First-principles data

## Sr2Au3Ge (R-3m), (0001) in-plane biaxial strain of -1.5%
r²SCAN-L results
volume: 22.8 Å3/atom